NiRu4Ga5 (P4/mmm) was studied in DFT (r2SCAN), where its reflectance (λ = 450 nm) equals 43 %, its reflectance (λ = 550 nm) equals 39 %, its reflectance (λ = 633 nm) equals 35 % and its reflectance (λ = 650 nm) equals 38 %.
Sr2CaLaPt (P4/mmm) was studied in DFT (r2SCAN), where its Im ε_inter at ħω = 3 eV equals 5.3 and its Im ε_inter at ħω = 5 eV equals 3.1.
Within r2SCAN+rVV10, C12H21N2NaS (P-1) is found to have an elastic stiffness C45 of -1.3 GPa, an elastic stiffness C46 of -2.0 GPa and an elastic stiffness C56 of -0.1 GPa.
LaNi4Au8 (I4/mmm) was studied in DFT (r2SCAN), where its partial DOS of La 5d states at E_F per eV and La atom equals 0.22, its partial DOS of La 4f states at E_F per eV and La atom equals 0.060, its partial DOS of Ni 3d states at E_F per eV and Ni atom equals 0.95 and its partial DOS of Au 5d states at E_F per eV and Au atom equals 0.093.